Computed values

the reactant complex of the gas-phase addition VOCl3 + BH3 → VH(BH2O)Cl3, singlet by ωB97X-D3(BJ) → S − ΣS(free reactants) at 298 K, 1 bar -147.6 J/(mol K), additional inter-reactant V–B bond distance 2.19 Å, MBO(V–B) for the additional bond between reactants 1 and 2 0.49, additional inter-reactant V–H bond distance 1.79 Å, MBO(V–H) for the additional bond between reactants 1 and 2 0.36, additional inter-reactant Cl–B bond distance 1.80 Å
hydroxylated (0001) surface of α-Al2O3 with a bridging OH density of 15.3 nm⁻², Al atom (in C4H10Al; bonded to 2 C, and to 2 O of the surface) of the adsorbed product of the step O-H* + AlEt3 → O-AlEt2* + C2H6, adsorbate coverage of 0.73 per nm² by r2SCAN+rVV10 (remark: the product may have lower forms) → minimum bond distance r_min(Al–C) 2.00 Å, largest bonded Al–C distance 2.01 Å, minimum Al–O bond distance to the substrate 1.78 Å, max. Al-O bond length (adsorbate-substrate) 1.89 Å, vertical position with respect to the top non-H surface atom prior to adsorption 1.4 Å
CoAl/AlN/CoAl stack in short circuit ((0001)-oriented wurtzite film, Co-terminated (001) electrodes), idealized single-domain stack with sharp interfaces, film of 8 cation planes, its in-plane lattice imposed on CoAl (CsCl prototype) by HSE06 band edges on the r2SCAN+rVV10 line-up (remark: this method missed its lab check) → φBn at the interface where P points from the electrode into the film 3.21 eV, conduction-band offset from the electrode Fermi level (P toward the interface) 2.59 eV, Φp (P pointing away from the interface) 2.44 eV, EF − EV at the interface that the polarisation points towards 3.06 eV
gas-phase DEA pathway of Pt(PF3)2 with Pt(PF3)⁻ as the ionic fragment and PF3 as the neutral fragment by B2GP-PLYP-D3(BJ)//ωB97X-D3(BJ) (remark: not checked against measurements) → thermochemical threshold at 0 K 0.64 eV
O vacancy near the amorphous HfO2/amorphous In3GaZn2O8 interface, at a depth of 2.0 Å in amorphous HfO2 from interface 1, with 2 Hf and 1 Zn nearest neighbors, EF = E_VBM of a-In3GaZn2O8, relative to molecular O2 by r2SCAN meta-GGA (remark: one site in one model; not converged with the cell's size; not checked against measurements) → defect formation energy in charge state 0 5.01 eV
the reactant complex of the gas-phase reaction HfCl4 + Si(O)(OSiH3)2 → Hf(OSiCl(OSiH3)2)Cl3, singlet; second reactant: a molecular model of a silanone, which is an Si=O; surface modeled: silica by r2SCAN-D4//ωB97X-D3(BJ) (remark: not checked against measurements) → enthalpy relative to the separated reactants at 298 K -89.6 kJ mol⁻¹
bare monoclinic ZrO2(-111), ordered monolayer of the amine C12H27N (R-NH2 → RNH2*, R = dodecyl), 4.51 molecules per nm², 2 per cell by optB88-vdW on rev-vdW-DF2 geometries (remark: this kind of calculation missed its lab check; such changes were mostly too negative) → WF shift vs. uncoated substrate (flat-band vacuum-level step) -2.39 eV
InGaZnO4 (space group P2/m), Ca migration by the interstitial mechanism, with its cations ordered, path: the lowest for long-range travel along one line, charge +2 by HSE06 hybrid DFT (remark: not checked against measurements) → barrier height for migration 1.45 eV
YI(OH)⁺ + I + 2e⁻ channel in electron ionization of gaseous YI2(OH) by B2GP-PLYP-D3(BJ)//ωB97X-D3(BJ) (remark: not checked against measurements) → thermochemical threshold at 0 K 10.00 eV
TaN (space group P-6m2), Co migration by the vacancy mechanism, on Ta's site, paired with a vacancy of Ta, rich limits set by the pure elements or spontaneous vacancies, ignoring other compounds by RPBE on r2SCAN geometries (remark: the same calculation in r2SCAN missed its lab check; diffusion in real samples may be far faster) → Ta-rich activation energy for diffusion via equilibrium vacancies 5.33 eV, N-rich activation energy for diffusion via equilibrium vacancies 3.44 eV
Si atom adsorbed on the Si termination of MnP-type RhSi(011), lowest-energy termination, no surface reconstruction by r2SCAN + transition-state theory with r2SCAN vibrations (remark: this method missed its lab check on pure metals' adatoms) → base-10 logarithm of the defect diffusion coefficient (cm²/s) parallel to [100] at 300 °C -14.4, log10 of the surface-layer thickness–diffusivity product for mass transport (δD, cm^3 s^-1), 100 °C, along [100], at exact stoichiometry -34.1, log10 of the surface-layer thickness–diffusivity product for mass transport (δD, cm^3 s^-1), 300 °C, along [100], at exact stoichiometry -25.4, log10 of the surface-layer thickness–diffusivity product for mass transport (δD, cm^3 s^-1), 400 °C, along [100], at exact stoichiometry -23.0
Cu (space group Fm-3m, #225), interstitial helium atom (He_{i}), lowest-energy site, relative to He gas by RPBE on rescaled r2SCAN geometries (remark: not checked against measurements) → solution energy without ZPE correction 4.02 eV, solution energy with zero-point vibrational energy (ZPVE) evaluated at the r2SCAN level 4.11 eV